Calculated properties

## amorphous InGaZnO4 of low density (5.53 g/cm³), Zn atom (bonded to 4 O; 2.37 Å from the defect) at an O vacancy holding one H (charge -1; as H on metal; the missing O was bonded to 1 Ga and 2 Zn; nearest metals Ga at 1.6 Å, Zn at 2.4 Å, Zn at 2.8 Å, Zn at 3.3 Å and Ga at 3.3 Å)
DFT (r2SCAN) results
remark: not checked against measurements; a learned potential made the glass; metals trap two of the electrons, and in HSE06 such forms are almost never as stable as charge +1; without the cell's charged background, about 0.2 eV higher per unit of positive charge; with the core hole its sign may differ
initial-state Zn 1s core-level binding energy shift relative to the Zn average in the defect-free film: 0.10 eV
Zn 1s binding energy shift in the initial-state approximation, relative to the same atom without the defect: 0.30 eV